1. calcite-type AlBO3 [No. 167]: DFT-PBE shear modulus 134.3 GPa, Young's modulus 330 GPa
2. ReNiOs intermetallic [No. 40]: DFT-r2SCAN shear modulus 163 GPa, Young's modulus 425 GPa
3. Pd2In3 intermetallic [No. 164]: DFT-r2SCAN shear modulus 44 GPa, Young's modulus 115 GPa
4. Ta5As4 [I4/m]: DFT-PBE shear modulus 75 GPa, Young's modulus 188 GPa